Simulation summary

## ordered Cs0.5Na2.5As (No. 156)
HSE results
onset of the high-absorption region (α ≥ 10/μm): 1.814 eV
589 nm reflectivity: 28.89 %
refractive index at a wavelength of 589 nm: 3.086
extinction coefficient k at 589 nm: 0.814
refractive index at a wavelength of 193 nm: 0.856
extinction coefficient k at 193 nm: 1.379

## ordered AuN2Te0.5Se0.5 (No. 1)
r2SCAN+D3(BJ) results
E_f: -0.02 eV/atom

## Al2MoO6 (aluminum molybdenum oxide) (No. 136), (100) slab, 9.0 Å thin film
LAK results
E_vac − E_VBM: 7.65 eV

## Sc8Si3Te4Se (R-3m), neutral Te vacancy (site 1 of 2), 32-atom cell
r²SCAN results
density of states within about 0.4 eV of the Fermi energy: 0.389 states/eV per atom

## Zr-Mn-Pt compound Zr2MnPt9 (No. 123), neutral N interstitial, 24-atom supercell
r²SCAN results
density of states within about 0.4 eV of the Fermi energy: 0.387 states/eV per atom
spin polarization ratio near the Fermi energy: 0.17 %
total spin magnetic moment of the cell: 9.112 μB

## Ag-Cu compound Ag4Cu (No. 87), (101) slab, 10.0 Å thin film
GGA-PBEsol results
remark: doubtful
density of states within about 0.2 eV of the Fermi energy: 0.326 states/eV per atom

## InAl4AsSb4 (R3m), (11-20) surface, 4.3 Å film
HISS results
E_vac − E_VBM: 5.84 eV

## beta′-MoO3, Si substituting for Mo (4-fold site), substituted fraction x = 1/8
r²SCAN results
length of lattice vector a: 7.208 Å
b lattice parameter: 7.433 Å
c-axis length: 10.51 Å
average distance from the dopant site to its 4 nearest neighbors: 1.751 Å
volumetric strain based on volume per atom: -3.667 %

## NbNiSi (niobium nickel silicide) (No. 129), (100) slab, 5.3 Å thin film
GGA-PBEsol results
surface energy: 2.95 J m⁻²

## HfWSi (hafnium tungsten silicide) (No. 62), (100) slab, 13.8 Å thin film
GGA-PBEsol results
workfunction: 3.48 eV

## delafossite AgInO2 (No. 166), Sb substituting for In, substituted fraction x = 1/7
GGA-PBEsol results
energy of substitution: 1.19 eV

## Ni3Te2Se4(010) (No. 12), 5.5 Å thin film
HSE results
calculated energy band gap: 0.00 eV

## CaAuP (calcium gold phosphide) (No. 194), (11-20) slab, 4.2 Å thin film
GGA-PBEsol results
E_vac − E_VBM: 4.01 eV

## Zr6Sc2Si (zirconium scandium silicide) (No. 71)
r²SCAN results
average distance d_avg from Zr to the 12 nearest atoms: 3.148 Å

## W-Rh compound WRh3 (No. 221), (111) slab, 11.0 Å thin film
r2SCAN+SOC results
remark: doubtful: it includes the strain energy of another functional's geometry
surface energy: 2.39 J m⁻²

## V-Pd-Sn compound VPd9Sn2 (No. 123), In substituting for Sn, substituted fraction x = 1/4
MS-PBEl results
remark: doubtful
total spin magnetic moment of the cell: 2.22 μB

## ordered BeCd0.5Hg0.5Te2 (No. 82)
SCAN results
calculated largest gap near E_F: 1.344 eV
calculated gap between the highest occupied and lowest unoccupied levels: 1.344 eV

## TiVN (titanium vanadium nitride) (No. 156), neutral vacancy on the Ti sublattice, 27-atom supercell
r²SCAN results
average outward displacement of the defect's nearest neighbors: 0.088 Å
maximum host-atom displacement: 0.090 Å

## Co2Ge3 (cobalt germanide) (No. 15), (010) slab, 9.9 Å thin film
r²SCAN results
workfunction: 4.58 eV

## V2Mo2Al3 (R-3m), (0001) surface, 18.4 Å film
GGA-PBEsol results
surface energy: 2.22 J m⁻²

## La2RuAlO6 (R-3)
SevenNet-0 (machine-learned potential) results
elastic constant C44: 43.20 GPa
polycrystalline Poisson's ratio ν (Hill average): 0.392
longitudinal wave velocity of the polycrystalline aggregate: 5.749 km/s
polycrystalline transverse sound velocity: 2.428 km/s
Debye temperature from elastic constants: 356.8 K

## Nb-Mo-Co compound Nb2MoCo (No. 225), Cr substituting for Nb, substituted fraction x = 1/16
GGA-PBEsol results
density of states within about 0.4 eV of the Fermi energy: 0.824 states/eV per atom
spin polarization ratio near the Fermi energy: 24.80 %
total spin magnetic moment of the cell: 9.687 μB
largest single-site spin moment (m_max): 1.915 μB

## chalcopyrite MgGeAs2, Ru substituting for Ge, substituted fraction x = 1/8
PET-OMat-S (machine-learned potential) results
energy of substitution: 1.42 eV

## SrPbSe2 (strontium lead selenide) (No. 123), (110) slab, 15.4 Å thin film
HISS+SOC results
E_vac − E_VBM: 4.59 eV

## L10 VIr (No. 123), Sb substituting for Ir, substituted fraction x = 1/16
HSE results
density of states within about 0.4 eV of the Fermi energy: 0.565 states/eV per atom

## La3Rh2C2N3 (No. 139), neutral vacancy on the La sublattice (6-fold site), relative to the pure elements, supercell of 50 atoms
r2SCAN+SOC results
remark: doubtful: it includes the strain energy of another functional's geometry
E_f: 3.74 eV

## Au-Ag compound AuAg2 (No. 71), (100) slab, 5.7 Å thin film
r²SCAN results
calculated energy band gap: 0.00 eV

## CuBiO3 (copper bismuth oxide) (No. 14), (001) slab, 12.6 Å thin film
HISS results
electron affinity: 4.42 eV

## NaAcTe2 (sodium actinium telluride), (11-20)-oriented slab, ≈9-Å-thick layer, film plane {110} in the underlying cubic frame, outermost Ac exchanged for Bi
r²SCAN results
E_vac − E_VBM: 5.25 eV

## Zr6GeSb2 (No. 189)
PET-OMAD-S (machine-learned potential) results
elastic constant C44: 64.23 GPa
polycrystalline Poisson's ratio ν (Hill average): 0.304
longitudinal wave velocity of the polycrystalline aggregate: 4.828 km/s
polycrystalline transverse sound velocity: 2.562 km/s
Debye temperature from elastic constants: 308.0 K

## Sc6ZrS8 (scandium zirconium sulfide) (No. 225), Se substituting for S (6-fold site), substituted fraction x = 1/32
BLYP results
remark: doubtful: it includes the strain energy of another functional's geometry
energy of substitution: 0.65 eV

## ordered Cd0.5Hg0.5Se0.5Te0.5 (No. 115), I substituting for Te (next to 4 Hg), substituted fraction x = 1/8
SOGGA11 results
calculated largest gap near E_F: 0.611 eV
calculated gap between the highest occupied and lowest unoccupied levels: 0.000 eV